bare wurtzite ZnO(10-10), etch step SOCl2(g) → Cl (on 2 Zn) + SOCl (on 1 O and 1 Zn), with the surface's Zn-O formed, and Zn-O parted (SOCl2 breaking its S-Cl bond), 1.34 nm² cell
functional: r2SCAN+rVV10
remark: a lower product lies off this path; charges from the smooth valence density
Σq_Bader (gas-derived atoms, products adsorbed): -0.05 e

bare m-ZrO2(001), etch step *ZrF + HF(g) → *ZrF-F + H (on 1 O), where F is shared with Zr (HF splitting its H-F bond; once the site has reacted with 1 HF), 1.07 nm² cell
functional: r2SCAN+rVV10
remark: the surface is metastable, as it has a lower form; charges from the smooth valence density
Σq_Bader (gas-derived atoms, products adsorbed): -0.13 e

clean GaP(001)-2×4 with mixed dimers, reaction Sb(CH3)3(g) → Sb(CH3)2* + CH3* (dissociative adsorption; Sb(CH3)2 goes to the P atom and CH3 to the Ga atom) at the two atoms of one dimer (bare Ga and bare P), 2.36 nm² cell
functional: r2SCAN+rVV10
remark: charges from the smooth valence density
q_Bader of the atoms that came from the gas, at the transition state: 0.08 e
q_Bader of the atoms that came from the gas, with the products adsorbed: -0.07 e

clean GaN(11-20), reaction Si2H6(g) → SiH3* + SiH3* (dissociative adsorption; SiH3 goes to the N atom and SiH3 to the Ga atom) at two bonded surface atoms (bare Ga and bare N), 1.14 nm² cell
functional: r2SCAN+rVV10
remark: charges from the smooth valence density
total Bader charge of the atoms that came from the gas (after the step, with any gaseous product gone): 0.68 e

bare AlN(10-10), etch step CH2F2(g) → CH2 (on 1 N) + 2 F (each on 1 Al), with the surface's Al-N formed, and Al-N parted (CH2F2 breaking its C-F bond), 0.93 nm² cell
functional: r2SCAN+rVV10
remark: crowded by its periodic images; charges from the smooth valence density
Σq_Bader (gas-derived atoms, TS): -0.23 e
Σq_Bader (gas-derived atoms, products adsorbed): -0.73 e

β-Si3N4(0001) surface with 6.0 F atoms and 6.0 NH groups per nm², etch step (*N)2SiF2 + CF4(g) → (*N)SiF3 + *N(CF3) (CF4 breaking the Si-N back bond; once the site has reacted with 1 HF; the site also has a dative bond to *NH2), 1.50 nm² cell
functional: r2SCAN+rVV10
remark: charges from the smooth valence density
Σq_Bader (gas-derived atoms, TS): -0.30 e
Σq_Bader (gas-derived atoms, products adsorbed): -0.59 e

4H-SiC(000-1) surface with each topmost C atom terminated by one H atom, etch step H2O2(g) → H2O (near the surface, with no covalent bond to it) + O (on the site's neighbour Si and a further C), with the surface's Si-C parted (the first reaction of H2O2 near the C-Si back bond of (*Si)3CH), 0.98 nm² cell
functional: r2SCAN+rVV10
remark: a structure isn't fully relaxed; on the hexagonally stacked one of this polytype's two terraces; charges from the smooth valence density
Σq_Bader (gas-derived atoms, TS): -0.72 e

amorphous Al2O3 with 7.2 F per nm², etch step HF(g) → F (on 1 Al) + H (on 1 O), with the surface's O-Al and O-Al parted (HF splitting its H-F bond, starting over Al and O), 1.11 nm² cell
functional: r2SCAN+rVV10
remark: one patch of a glass that a learned potential made; the surface is metastable, as it has a lower form; charges from the smooth valence density
Σq_Bader (gas-derived atoms, TS): -0.08 e
Σq_Bader (gas-derived atoms, products adsorbed): -0.14 e

diamond(100)-(2×1):H, one H per dimer carbon atom, etch step (*C)2(*CH)CH + HF(g) → (*C)2CHF + *CH2 (HF breaking the C-C dimer bond), 1.01 nm² cell
functional: r2SCAN+rVV10
remark: charges from the smooth valence density
Σq_Bader (gas-derived atoms, TS): -0.57 e
Σq_Bader (gas-derived atoms, products adsorbed): -0.56 e

hexagonal La2O3, clean (0001) surface, etch step SOCl2(g) → Cl (on 2 La) + SOCl (on 1 La and 1 O), with the surface's La-O formed (SOCl2 breaking its S-Cl bond), 1.20 nm² cell
functional: r2SCAN+rVV10
remark: the saddle covers only a later part of the step; charges from the smooth valence density
Σq_Bader (gas-derived atoms, TS): -0.37 e

monolayer WS2, etch step F2(g) → 2 F (together on 1 S) (F2 breaking its F-F bond), 1.39 nm² cell
functional: r2SCAN+rVV10
remark: charges from the smooth valence density
Σq_Bader (gas-derived atoms, products adsorbed): -1.21 e

bare Cu2O(111), reaction Si2Cl6 → SiCl3* + SiCl3* (dissociative adsorption; SiCl3 = trichlorosilyl), 1.24 nm² cell
functional: r2SCAN+rVV10
remark: other bonds change too; charges from the smooth valence density
total Bader charge of the atoms that came from the gas (after the step, with any gaseous product gone): 0.74 e